r2SCAN+rVV10 gives the band of the Si-O stretch of OH bonded to Si (mixed with the motion of the slab's own bonds; one mode per cell) at the reacting site before the step O-H* + O-Hf(OMe)3* → (O)2Hf(OMe)2* + MeOH (earlier: Hf(OMe)4 monomer binds at O-H and loses OMe as MeOH) on a-SiO₂ surface at a coverage of 4.1 OH/nm² (supercell cross-section 1.5 nm²) (remark: such values missed their lab check in r2SCAN+rVV10; one small patch, and a learned potential made the glass) a ν̃_harm of 960 cm-1 and a ν̃_harm with H replaced by ²H of 963 cm-1.

RPBE on rescaled r2SCAN geometries gives a free-standing 0.69 nm thick (100) film of NbAs (I41md) (4 atomic layers, with 2.4 Cl atoms/nm² adsorbed in an ordered layer on the top face) (remark: this method missed its lab check on elements' work functions) a WF (avg. of top and bottom faces) of 4.35 eV.